Within DFT (r2SCAN), the copper beryllium silicide Cu12Be3Si4 (I-43d, No. 220) (wavelength: 633, thickness: 10) is found to have a plasma energy (minimum over polarisation directions) of 3.85 eV, a ratio of the two largest principal plasma energies (smaller/larger) of 1, a reflectance (633 nm) of 59 %, a plasmonic quality factor −ε1/ε2 at 633 nm of 0.15, a L* of 81 and an a* (redness/greenness) of 0.00.
the cesium mercury tin telluride Cs2HgSnTe4 (Fddd, No. 70) was studied in r2SCAN+rVV10, where its D_calc equals 5.43 g cm⁻³, its E_compound − E_competing phases equals 22 meV atom⁻¹ and its E_coh equals 2.68 eV per atom.
Ag2ZnSiO4 (Pc, No. 7) was studied in hybrid DFT (HSE06), where its theoretical minimum direct energy gap equals 2.34 eV.
the terbium gallium oxide Tb4Ga2O9 (P2_1/c, No. 14) (temperature: 300) was studied in Boltzmann equation in PET-OMat, on a structure that the potential relaxed and DFT didn't, where its off-diagonal fraction κOD/κL at room temperature (phonon Boltzmann transport, MLFF) equals 28.00 %, its fraction of the scattering of heat-carrying phonons arising from four-phonon (4ph) processes at room temperature in a Boltzmann transport calculation with a machine learning interatomic potential (MLIP) equals 7.0 %, its thermal-conductivity-weighted median phonon mean free path at room temperature from the BTE with a machine-learning interatomic potential equals 35.6 nm, its aa component of the lattice thermal conductivity tensor at room temperature (phonon Boltzmann equation, ML interatomic potential) equals 2.08 W/(m K), its lattice thermal conductivity κb at room temperature from BTE calculations with an ML potential equals 1.75 W/(m K) and its c-axis phonon thermal conductivity κph at room temperature (Boltzmann transport equation, MLFF) equals 1.59 W/(m K).
Within Boltzmann equation in r2SCAN+U, with Mg's mass set to 58.7, MgNiO2 (I41/amd) (temperature: 300, grain: 20, mass of: Mg, mass: 58.7) (remark: without scattering by spins) is found to have a b-axis κL at room temperature (r2SCAN+U, phonon BTE, one element's mass altered) of 39.04 W/(m K), a phonon thermal conductivity in the c direction at room temperature from the BTE with r2SCAN+U force constants and an artificial mass for one element of 37.67 W/(m K) and a directionally averaged κL (300 K, 20 nm grains, r²SCAN+U phonon BTE, one element's mass modified) of 7.66 W/(m K).
Within DFT (r2SCAN), Cu2Sb-type MnAlGe (P4/nmm) is found to have a modulus of rigidity (G) of 72 GPa and an E of 177 GPa.
IrSbS (Pca2_1, No. 29) was studied in r2SCAN+rVV10, where its theoretical Eg equals 1.2 eV.
Within r2SCAN+rVV10, Ba2GeAs4 (I-42d, No. 122) is found to have an average volume per atom of 29 A^3/atom.